Calculated properties

* SnS2 in Fd-3m, under +5.4% shear between [001] and [110]: r2SCAN+D3(BJ) lowest q = 0 optical phonon frequency ν_opt (minus sign if imaginary) 60.12 cm-1, ε∞ (isotropic average) 6.486, n_avg (long-wavelength limit, mean over directions) 2.547; vs experiment: unstrained SnS2 (CdI2 type, P-3m1): refractive index 2.72 (single crystal, at 2100 nm, in the basal plane, 300 K, reflectivity); unstrained SnS2 (P-3m1): electronic permittivity 7.6 (in the basal plane, infrared reflectivity)
* Y2SSe2 in R-3m, with the lattice vectors of Bi2SSe2: r2SCAN+D3(BJ) lowest q = 0 optical phonon frequency ν_opt (minus sign if imaginary) 54.28 cm-1
* Ca4Zn in I4/m, with the lattice vectors of Sr4Zn: PET-OMAD-S (machine-learned potential) lowest q = 0 optical phonon frequency ν_opt (minus sign if imaginary) 56.85 cm-1
* ScRuNiIn in F-43m: GAM lowest q = 0 optical phonon frequency ν_opt (minus sign if imaginary) 176.2 cm-1
* ScHfZr3 in Cm, +2.4% (001) biaxial strain, out-of-plane dimension fixed: r2SCAN lowest q = 0 optical phonon frequency ν_opt (minus sign if imaginary) 77.04 cm-1
* ScIn2AlN4 in I-4: LDA lowest q = 0 optical phonon frequency ν_opt (minus sign if imaginary) 139.5 cm-1
* La3YBi4 in Cmmm, under +2.25% shear between [100] and [001]: HSE06 lowest q = 0 optical phonon frequency ν_opt (minus sign if imaginary) 46.93 cm-1
* Sn9C in R3m: SevenNet-l3i5 (machine-learned potential) lowest q = 0 optical phonon frequency ν_opt (minus sign if imaginary) 18.21 cm-1